DFT (r2SCAN) predicts that LiZnTi4O8 [#216] has a volume of 10.7 Å³/atom.
LAK gives Sr18Zn34Al3P35 [#156] a theoretical band gap of 0.73 eV.
DFT (r2SCAN) gives LuMg2 [#63] a volume of 24.6 Å³/atom.
r²SCAN+rVV10 predicts that Na2HgTe [#225] has a density of 5.81 g/cm³, an energy above competing phases of 69 meV/atom and a cohesive energy of 2.14 eV/atom.
r²SCAN+U+rVV10 predicts that the (001) surface plane of Cu2O3 [#43] (remark: may be polar) has a surface energy of 1.14 J/m2.
band alignment in G0W0 (on r²SCAN's bands) predicts that the (0001) surface of CsGa(SeO4)2 [R-3] has an ionisation energy by G0W0 at the most stable face of 7.87 eV and an electron affinity by G0W0 at the most stable face of 1.19 eV.
DFT (r2SCAN) predicts that Sc2RhIn [#225] has a density of 6.60 g/cm³, an energy above competing phases of 132 meV/atom, a cohesive energy of 4.65 eV/atom and a states at Fermi level of 0.55 per eV per atom.
hybrid DFT (HSE06) predicts that Bi16HgZr15O56 [#1] has a theoretical band gap of 1.44 eV.